Simulation summary

crystal, symmetry, system, functional, remark, result
cuprite (dicopper oxide), -, palladium dopant on a copper site, r2SCAN meta-GGA, -, Bader charge of the Pd atom (defect charge +1) 0.31 e; Bader charge of the Pd atom (defect charge 0) 0.20 e; Bader charge of the Pd atom (defect charge -1) 0.01 e
3C-carborundum, -, palladium interstitial defect, r2SCAN meta-GGA, -, Bader charge of the Pd atom (defect charge +2) -0.53 e; Bader charge of the Pd atom (defect charge +1) -0.55 e; Bader charge of the Pd atom (defect charge 0) -0.59 e
anatase titania, -, palladium interstitial defect, r2SCAN meta-GGA, -, Bader charge of the Pd atom (defect charge +4) 1.42 e; Bader charge of the Pd atom (defect charge +2) 0.84 e; Bader charge of the Pd atom (defect charge +1) 0.56 e; Bader charge of the Pd atom (defect charge 0) 0.26 e
α-germanium monotelluride, R3m, palladium dopant on a germanium site, r2SCAN+rVV10, this charge state isn't settled, Bader charge of the Pd atom (defect charge 0) 0.02 e; Bader charge of the Pd atom (defect charge -1) -0.06 e; Bader charge of the Pd atom (defect charge -2) -0.16 e
2H-molybdenum(IV) sulfide, -, palladium interstitial defect, r2SCAN+rVV10, -, Bader charge of the Pd atom (defect charge 0) 0.20 e